{"formula": "hexagonal RhCuAl2", "sg": "P63mc", "xc": "DFT-PBEsol", "ΔHf [eV/atom]": -0.55}
{"formula": "trigonal MgLaNi2Ge2", "sg": "P-3m1", "xc": "DFT-PBEsol", "ΔHf [eV/atom]": -0.62}
{"formula": "trigonal CdHgZn4Se6", "sg": "P3m1", "xc": "hybrid DFT (HSE06)", "ΔHf [eV/atom]": -0.74}
{"formula": "orthorhombic Sc3GeSe2", "sg": "Immm", "xc": "TM", "ΔHf [eV/atom]": -1.48}
{"formula": "hexagonal LaPd2Ga", "sg": "P63/mmc", "xc": "r2SCAN+D3(BJ)-ATM", "ΔHf [eV/atom]": -0.87}
{"formula": "cubic MgCuP", "sg": "F-43m", "xc": "RPA@r2SCAN", "ΔHf [eV/atom]": -0.47}
{"formula": "trigonal titanium dioxide", "sg": "P3221", "xc": "DFT (LDA)", "ΔHf [eV/atom]": -3.22, "expt.": "TiO2 (rutile, P42/mnm): formation enthalpy = -944 kJ/mol (298 K)"}
{"formula": "trigonal HfTiSe2Te2", "sg": "P3m1", "xc": "vdW-DF3-opt2", "ΔHf [eV/atom]": -1.03}
{"formula": "monoclinic CaPbGa2O5", "sg": "Cm", "xc": "MACE-MPA-0+D3(BJ) (machine-learned potential)", "ΔHf [eV/atom]": -2.11}
{"formula": "SrMgCuSi2", "sg": "I-4m2", "xc": "DFT (r2SCAN)", "ΔHf [eV/atom]": -0.35}
{"formula": "AgAlSeTe", "sg": "I212121", "xc": "r2SCAN+SOC", "remark": "doubtful: it includes the strain energy of another functional's geometry", "ΔHf [eV/atom]": -0.57}
{"formula": "tetragonal LaLuV2O8", "sg": "I-4m2", "xc": "LAK", "remark": "doubtful: it includes the strain energy of another functional's geometry", "ΔHf [eV/atom]": -3.32}
{"formula": "cubic RuRh3", "sg": "Pm-3m", "xc": "PET-OMAD-S (machine-learned potential)", "ΔHf [eV/atom]": 0.05}
{"formula": "Sc3N2S", "sg": "Immm", "xc": "PET-OMAD-S (machine-learned potential)", "ΔHf [eV/atom]": -1.96}
{"formula": "tetragonal NaLi2F3", "sg": "I4/mmm", "xc": "hybrid DFT (HSE06)", "ΔHf [eV/atom]": -2.88}
{"formula": "rhombohedral BaLa2SnO6", "sg": "R3", "xc": "DFT-PBEsol", "ΔHf [eV/atom]": -2.76}